Simulation summary

HSE06+D3 gives In2Al3GaTe5Se in Cm, no. 8 an E_mix (ref. In2Ga4Te5Se and In2Al4Te5Se, both Cm) of -8.606 meV atom⁻¹.